- AgIn3Sb2Te2 (#115), temperature: 300: r²SCAN+rVV10 (remark: without scattering by electrons) LTC in the direction of easiest heat flow at 300 K from the phonon Boltzmann equation at the r2SCAN level 2.94 W/m-K, isotropic average of the lattice thermal conductivity tensor at 300 K without isotopic disorder (phonon Boltzmann equation, r2SCAN meta-GGA) 2.55 W/m-K, lattice contribution to the thermal conductivity along a at 300 K (Boltzmann transport, r2SCAN functional) 2.94 W/m-K, b-axis κl at T = 300 K obtained by solving the BTE with the r²SCAN functional 2.94 W/m-K, lattice thermal conductivity κL in the c direction at 300 K from the phonon BTE with the r2SCAN functional 1.74 W/m-K
- CaSnTe2 (P4/mmm): r²SCAN+rVV10 K0 44 GPa